DFT results

the (1 1 0) tetragonal CuNi2Mo surface (P4/mmm, tetragonal) (5.5 Å film) was studied in r²SCAN (remark: doubtful), where its density of states within about 0.2 eV of the Fermi level equals 0.672 states/eV per atom.
the (0 1 0) orthorhombic Ir5Ta surface (Cmmm, orthorhombic) (11.6 Å film) was studied in vdW-DF2, where its density of states within about 0.2 eV of the Fermi level equals 1.038 states/eV per atom.